First-principles data

According to vdW-DF3-opt1, C7H11NO4 (P2_1, monoclinic) (at 2 GPa) has a directional harmonic mean hole mass ⟨1/m_h*⟩⁻¹ of 2.627 m0.